{"compound": "CsLi2As", "space_group": "R-3m, No. 166", "method": "AM05", "reciprocal of the direction-averaged inverse hole effective mass [m0]": 0.358}
{"compound": "RbAlAsH", "space_group": "P3m1, No. 156", "method": "optPBE-vdW", "remark": "doubtful", "reciprocal of the direction-averaged inverse hole effective mass [m0]": 0.316}
{"compound": "Al3InP2Sb2", "space_group": "Cm, No. 8", "method": "DFT-r2SCAN", "remark": "doubtful", "reciprocal of the direction-averaged inverse hole effective mass [m0]": 0.365}
{"compound": "InGa4As5", "space_group": "Imm2", "method": "DFT-r2SCAN", "reciprocal of the direction-averaged inverse hole effective mass [m0]": 0.104}
{"compound": "AgHSe", "space_group": "Aem2, No. 39", "method": "rVV10", "reciprocal of the direction-averaged inverse hole effective mass [m0]": 0.445, "VRH shear modulus G [GPa]": 5.15, "Young's modulus E in the Hill approximation [GPa]": 14.12, "Hill-averaged Poisson ratio": 0.371}
{"compound": "KSrHgSb", "space_group": "F-43m", "method": "DFT (LDA)", "reciprocal of the direction-averaged inverse hole effective mass [m0]": 0.467}
{"compound": "NaAlSnTeSe3", "space_group": "P1, No. 1", "method": "DFT-r2SCAN", "reciprocal of the direction-averaged inverse hole effective mass [m0]": 1.640, "highest Gamma-point phonon wavenumber of the calculated cell [cm-1]": 376.3, "mixing energy relative to NaAlSnSe4 and NaAlSnTe4 in the I-4 structure [meV per atom]": 1.712}
{"compound": "Zr2Pt2SnSi", "space_group": "R3m, No. 160", "method": "DFT-PBEsol", "reciprocal of the direction-averaged inverse hole effective mass [m0]": 0.512, "VRH shear modulus G [GPa]": 67.85, "Young's modulus E in the Hill approximation [GPa]": 178.0, "elastic modulus C11 [GPa]": 252.4, "elastic modulus C12 [GPa]": 113.2}